Simulation summary

formula & system & method & remark & net growth per cycle (GPC) of Ru at 300 °C [atoms/nm²] & net growth per cycle (GPC) of Ru at 400 °C [atoms/nm²] \\
\hline
thermal ALD of Ru on Ru(0001) from Ru(dmpd)2, then O2, then CH3OH & doses: 10 Pa for 2 s then 100 Pa for 10 s then 100 Pa for 10 s, with 5 s purges, dmpd: 2,4-dimethylpentadienyl & a mean-field microkinetic model on rev-vdW-DF2 (worse than guessing on published processes) & this model missed its lab check; the model has no sink for the precursor's carbon, so any that stays limits growth; self-limited growth & 1.2 & 0.88 \\